DFT results

Crystal	Symmetry	expt.	Theory	Remark	Bulk modulus K [GPa]
monoclinic ordered Cd₀.₅Hg₀.₅S₀.₂₅Se₀.₇₅	Pm, no. 6	-	Stillinger-Weber (force field)	-	55
Li3TaSe4	P-43m	-	DFT (PBEsol)	-	10
tetragonal Ba₂Al₇Si	P4̄m2, no. 115	-	PET-OMat-S (machine-learned potential)	-	52
cubic IrPdZnGa	F4̄3m, no. 216	-	MACE-MPA-0 (machine-learned potential)	-	182
triclinic ordered KAgCdSe₀.₅S₁.₅	P1, no. 1	-	DFT (PBEsol)	-	21
CsCaLaI6	P312	-	PET-MAD-S 1.6 (machine-learned potential)	-	8
MgYPt2	Fm-3m	-	DFT (PBEsol)	-	121
hexagonal LaIr₃Pt₂	P6/mmm, no. 191	-	DFT (r2SCAN)	-	226
rhombohedral BaSr₂Al₃Sn₃H₃	R3, no. 146	-	MACE-MPA-0 (machine-learned potential)	-	42
rhombohedral B₁₂SiC	R3m, no. 160	-	DFT (PBEsol)	-	210
monoclinic ordered SnS₀.₂₅Se₀.₅Te₀.₂₅	P2/m, no. 10	-	DFT (PBEsol)	-	55
tetragonal Ta₃Li₂	I4/mmm, no. 139	-	hybrid DFT (HSE06)	-	63
RbAgSnCl6	P312	-	PET-OMat-S (machine-learned potential)	-	12
trigonal Co₂SiGe₂	P3̄m1, no. 164	-	DFT (PBEsol)	-	166
orthorhombic YGaAl₃N₅	Imm2, no. 44	-	PET-OMat-S (machine-learned potential)	doubtful: the cell is unstable against strain in DFT	163
hexagonal NaBeP	P6̄m2, no. 187	-	PET-OMAD-S (machine-learned potential)	-	51
TaMo2VSi4	Pmm2	-	DFT (PBEsol)	-	197
monoclinic K₂TlInBr₄	P2/m, no. 10	-	DFT (PBEsol)	-	18
cubic Ca₂ZrMnO₆	Fm3̄m, no. 225	-	PET-OMat-S (machine-learned potential)	not the ground state	164
orthorhombic ordered In₀.₈Ga₀.₂As	Imm2, no. 44	-	DFT (PBEsol)	-	58
titania(B)	C2/m, no. 12	TiO2 (rutile, P42/mnm): bulk modulus 211.5 GPa (adiabatic)	DFT (r2SCAN)	-	200
Sc3HfZn4	P4/mmm	-	DFT (PBEsol)	-	93
Pt2Cu3	R-3m	-	hybrid DFT (HSE06)	-	188
orthorhombic NbMo₂Pt	Ama2, no. 40	-	PET-MAD-S 1.6 (machine-learned potential)	-	207
cubic HfZn₃	Pm3̄m, no. 221	-	PET-OMat-S (machine-learned potential)	-	99
orthorhombic InGaBP₃	Imm2, no. 44	-	PET-MAD-S 1.6 (machine-learned potential)	-	95
tetragonal CoAl₃	P4/mmm, no. 123	-	DFT (PBEsol)	-	111
tetragonal TiPtNi₂	P4/mmm, no. 123	-	PET-OMat-S (machine-learned potential)	-	215
cubic Sr₃ZnO	Pm3̄m, no. 221	-	DFT (PBEsol)	-	38
Co3Pt6Ni2Pd	P-1	-	EAM (force field)	-	237
trigonal AlAsGeSe	P3m1, no. 156	-	optB88-vdW	-	32
hexagonal ScCd₂	P6/mmm, no. 191	-	DFT (r2SCAN)	-	70